the gas-phase dissociation La(NH2)(OEt)2⁺ → La(NH2)(OEt) + OEt⁺ (rearranged)
functional: ωB97M-V//ωB97X-D3(BJ)
remark: not checked against measurements
ΔE of dissociation at 0 K: 3.51 eV

gas-phase dissociation AsMe2(SiMe3)⁺ → AsMe(SiMe3) + CH3⁺
functional: ωB97M-V//ωB97X-D3(BJ)
remark: not checked against measurements
ΔE of dissociation at 0 K: 5.11 eV